{"compound": "tetragonal CuCo3Al2", "space_group": "P4/mmm, No. 123", "method": "PBEsol+DMFT", "maximum PM-phase persistent d-shell moment [μ_B]": 0.358, "maximum equal-time d-shell moment [μ_B]": 1.414, "ratio of the quasiparticle effective mass to the band mass": 1.625}
{"compound": "monoclinic LaVO4", "space_group": "P21/c, No. 14", "system": "H(O) (site 1 of 4), 1 in every 16 substituted", "method": "PBEsol+DMFT", "maximum PM-phase persistent d-shell moment [μ_B]": 0.983, "maximum equal-time d-shell moment [μ_B]": 1.646}
{"compound": "tetragonal PrFe2Si2", "space_group": "I4/mmm, No. 139", "system": "(101) surface plane, 3.6 Å thick film", "method": "PBEsol+DMFT", "maximum PM-phase persistent d-shell moment [μ_B]": 0.159, "maximum equal-time d-shell moment [μ_B]": 1.631, "ratio of the quasiparticle effective mass to the band mass": 1.226}
{"compound": "tetragonal Ni12AlAs3", "space_group": "P4/mmm, No. 123", "method": "PBEsol+DMFT", "maximum PM-phase persistent d-shell moment [μ_B]": 0.111, "maximum equal-time d-shell moment [μ_B]": 1.007}
{"compound": "tetragonal Mg2Pt9Ni", "space_group": "P4/mmm, No. 123", "method": "PBEsol+DMFT", "maximum PM-phase persistent d-shell moment [μ_B]": 0.355, "maximum equal-time d-shell moment [μ_B]": 1.046}
{"compound": "L12 CrNi3", "method": "PBEsol+DMFT", "maximum PM-phase persistent d-shell moment [μ_B]": 2.548, "maximum equal-time d-shell moment [μ_B]": 3.090}
{"compound": "MnPd14Ag", "space_group": "P4/mmm", "method": "PBEsol+DMFT", "maximum PM-phase persistent d-shell moment [μ_B]": 4.186, "maximum equal-time d-shell moment [μ_B]": 4.253}
{"compound": "tetragonal Mn4Co3Ni", "space_group": "I4/mmm, No. 139", "method": "PBEsol+DMFT", "maximum PM-phase persistent d-shell moment [μ_B]": 3.361, "maximum equal-time d-shell moment [μ_B]": 3.558}
{"compound": "tetragonal MnRh2Ga4", "space_group": "P4/mmm, No. 123", "system": "Ga(Rh)^× (site 1 of 2), 28 atoms/cell", "method": "PBEsol+DMFT", "maximum PM-phase persistent d-shell moment [μ_B]": 2.835, "maximum equal-time d-shell moment [μ_B]": 3.161}
{"compound": "hexagonal NiCo2Ge2", "space_group": "P-6m2, No. 187", "method": "PBEsol+DMFT", "remark": "not the ground state", "maximum PM-phase persistent d-shell moment [μ_B]": 0.472, "maximum equal-time d-shell moment [μ_B]": 1.482}
{"compound": "FeBi2O6", "space_group": "P42/mnm", "system": "Ti substituting for Bi, 1 in 8", "method": "PBEsol+DMFT", "maximum PM-phase persistent d-shell moment [μ_B]": 4.674, "maximum equal-time d-shell moment [μ_B]": 4.708}
{"compound": "cubic WMnFeAl", "space_group": "F-43m, No. 216", "system": "(110) surface plane, 4.1 Å thick film", "method": "PBEsol+DMFT", "maximum PM-phase persistent d-shell moment [μ_B]": 1.644, "maximum equal-time d-shell moment [μ_B]": 2.471, "ratio of the quasiparticle effective mass to the band mass": 2.566}
{"compound": "NbRh", "space_group": "P4/mmm", "system": "In substituting for Nb, 25% In", "method": "PBEsol+DMFT", "maximum PM-phase persistent d-shell moment [μ_B]": 0.127, "maximum equal-time d-shell moment [μ_B]": 1.731}
{"compound": "cubic MnPd2Sn", "space_group": "Fm-3m, No. 225", "system": "(110) surface plane, 8.9 Å thick film", "method": "PBEsol+DMFT", "maximum PM-phase persistent d-shell moment [μ_B]": 4.076, "maximum equal-time d-shell moment [μ_B]": 4.134}
{"compound": "epsilon-Fe5Al8", "system": "Cd(Al) (12-fold site), 1 in every 16 substituted", "method": "PBEsol+DMFT", "maximum PM-phase persistent d-shell moment [μ_B]": 1.471, "maximum equal-time d-shell moment [μ_B]": 2.131}
{"compound": "rock-salt CdS", "space_group": "Fm-3m, No. 225", "system": "vanadium dopant on a cadmium site, doped with 6.25% vanadium", "method": "PBEsol+DMFT", "maximum PM-phase persistent d-shell moment [μ_B]": 3.062, "maximum equal-time d-shell moment [μ_B]": 3.189}
{"compound": "hexagonal Mn3Al10", "space_group": "P63/mmc, No. 194", "system": "Co(Mn), 1 in every 6 substituted", "method": "PBEsol+DMFT", "maximum PM-phase persistent d-shell moment [μ_B]": 1.006, "maximum equal-time d-shell moment [μ_B]": 2.149}
{"compound": "W2FeB2", "space_group": "P4/mbm", "method": "PBEsol+DMFT", "maximum PM-phase persistent d-shell moment [μ_B]": 1.382, "maximum equal-time d-shell moment [μ_B]": 2.070}
{"compound": "orthorhombic NbW2Mo", "space_group": "Immm, No. 71", "method": "PBEsol+DMFT", "maximum PM-phase persistent d-shell moment [μ_B]": 0.060, "maximum equal-time d-shell moment [μ_B]": 1.723, "ratio of the quasiparticle effective mass to the band mass": 1.040}
{"compound": "tetragonal SrTiIr", "space_group": "P4/nmm, No. 129", "system": "(100) surface plane, 6.4 Å thick film", "method": "PBEsol+DMFT", "maximum PM-phase persistent d-shell moment [μ_B]": 0.440, "maximum equal-time d-shell moment [μ_B]": 1.646, "ratio of the quasiparticle effective mass to the band mass": 1.215}
{"compound": "cubic TaWCr2", "space_group": "Fm-3m, No. 225", "system": "(110) surface plane, 8.6 Å thick film", "method": "PBEsol+DMFT", "maximum PM-phase persistent d-shell moment [μ_B]": 0.561, "maximum equal-time d-shell moment [μ_B]": 2.109, "ratio of the quasiparticle effective mass to the band mass": 1.319}
{"compound": "monoclinic La2NiAgZn", "space_group": "P21/m, No. 11", "system": "(010) surface plane, 4.5 Å thick film", "method": "PBEsol+DMFT", "maximum PM-phase persistent d-shell moment [μ_B]": 0.040, "maximum equal-time d-shell moment [μ_B]": 0.996, "ratio of the quasiparticle effective mass to the band mass": 1.030}
{"compound": "tetragonal VRuCoGa", "space_group": "P4mm, No. 99", "system": "Va(Ru)^×, 32 atoms/cell", "method": "PBEsol+DMFT", "maximum PM-phase persistent d-shell moment [μ_B]": 0.496, "maximum equal-time d-shell moment [μ_B]": 1.901}
{"compound": "TiW2Mn", "space_group": "F-43m", "method": "PBEsol+DMFT", "maximum PM-phase persistent d-shell moment [μ_B]": 0.327, "maximum equal-time d-shell moment [μ_B]": 2.031, "ratio of the quasiparticle effective mass to the band mass": 1.229}
{"compound": "rhombohedral TlCrF6", "space_group": "R-3, No. 148", "method": "PBEsol+DMFT", "maximum PM-phase persistent d-shell moment [μ_B]": 2.932, "maximum equal-time d-shell moment [μ_B]": 3.021}
{"compound": "trigonal Sc12FeRu17Sn6", "space_group": "P-31m, No. 162", "method": "PBEsol+DMFT", "maximum PM-phase persistent d-shell moment [μ_B]": 2.035, "maximum equal-time d-shell moment [μ_B]": 2.378}
{"compound": "cubic VCrFe2", "space_group": "F-43m, No. 216", "system": "Ru(Fe) (next to 4 Cr and 4 Fe), doped with 12.5% ruthenium", "method": "PBEsol+DMFT", "maximum PM-phase persistent d-shell moment [μ_B]": 1.523, "maximum equal-time d-shell moment [μ_B]": 2.214}
{"compound": "NiAs-type CoS", "space_group": "P63/mmc", "system": "(10-10) surface, 5.7 Å film", "method": "PBEsol+DMFT", "maximum PM-phase persistent d-shell moment [μ_B]": 0.337, "maximum equal-time d-shell moment [μ_B]": 1.482, "ratio of the quasiparticle effective mass to the band mass": 1.576}
{"compound": "cubic V2MoCo", "space_group": "Fm-3m, No. 225", "method": "PBEsol+DMFT", "maximum PM-phase persistent d-shell moment [μ_B]": 0.501, "maximum equal-time d-shell moment [μ_B]": 1.865}
{"compound": "monoclinic FePd6Zn5", "space_group": "C2/m, No. 12", "system": "Pd(Zn)^× (next to 2 Fe, 8 Pd and 2 Zn), 24 atoms/cell", "method": "PBEsol+DMFT", "maximum PM-phase persistent d-shell moment [μ_B]": 2.768, "maximum equal-time d-shell moment [μ_B]": 2.872}
{"compound": "tetragonal Rh4NiZnIn2", "space_group": "P4/mmm, No. 123", "system": "In(Zn)^×, 32 atoms/cell", "method": "PBEsol+DMFT", "maximum PM-phase persistent d-shell moment [μ_B]": 0.790, "maximum equal-time d-shell moment [μ_B]": 1.150}
{"compound": "cubic MnFe3Te4", "space_group": "P-43m, No. 215", "method": "PBEsol+DMFT", "remark": "not the ground state", "maximum PM-phase persistent d-shell moment [μ_B]": 2.736, "maximum equal-time d-shell moment [μ_B]": 3.126}